* wurtzite CdTe (P63mc): Stillinger-Weber (force field) frequency of the lowest Γ-point optical mode (negative values denote imaginary frequencies) 53.46 cm⁻¹
* monoclinic yttrium tantalum niobium oxide (Y₂TaNbO₈) (C2, #5), +0.75% uniaxial strain along [001]: MACE-MPA-0 (machine-learned potential) frequency of the lowest Γ-point optical mode (negative values denote imaginary frequencies) 107.7 cm⁻¹
* hexagonal diamond Si (P63/mmc), +1% uniaxial strain along [1-100]: DFT (LDA) frequency of the lowest Γ-point optical mode (negative values denote imaginary frequencies) 98.93 cm⁻¹
* rhombohedral lead scandium niobium oxide (PbSc₂NbO₆) (R32, #155): SevenNet-l3i5 (machine-learned potential) frequency of the lowest Γ-point optical mode (negative values denote imaginary frequencies) -223.2 cm⁻¹
* ZrSiO4 (F-43m), -1% biaxial strain in the (110) plane: DFT-r2SCAN frequency of the lowest Γ-point optical mode (negative values denote imaginary frequencies) -44.11 cm⁻¹
* orthorhombic intermetallic TiW (Cmmm, #65), +3.6% uniaxial strain along [001]: EAM (force field) frequency of the lowest Γ-point optical mode (negative values denote imaginary frequencies) 77.11 cm⁻¹
* HgZnSeTe (R3m): SevenNet-l3i5+D3(BJ) (machine-learned potential) frequency of the lowest Γ-point optical mode (negative values denote imaginary frequencies) 25.41 cm⁻¹
* monoclinic Ge₂In₂STe₄ (Cm, #8): PET-OMAD-S (machine-learned potential) frequency of the lowest Γ-point optical mode (negative values denote imaginary frequencies) -144.9 cm⁻¹
* orthorhombic sodium yttrium zirconium oxide (NaYZr₂O₆) (Amm2, #38): MACE-MPA-0 (machine-learned potential) frequency of the lowest Γ-point optical mode (negative values denote imaginary frequencies) -78.15 cm⁻¹
* rhombohedral vanadium tungsten nitride (VW₂N₃) (R32, #155): SevenNet-l3i5 (machine-learned potential) frequency of the lowest Γ-point optical mode (negative values denote imaginary frequencies) 68.28 cm⁻¹
* orthorhombic InSbO₂Se₂ (Cmmm, #65): MACE-MPA-0 (machine-learned potential) (remark: doubtful: it relaxed to a cell whose proportions differ from the given one's by over 8%) frequency of the lowest Γ-point optical mode (negative values denote imaginary frequencies) 19.97 cm⁻¹
* ScAl3O6 (R3): rigid-ion Morse (force field) frequency of the lowest Γ-point optical mode (negative values denote imaginary frequencies) 238.7 cm⁻¹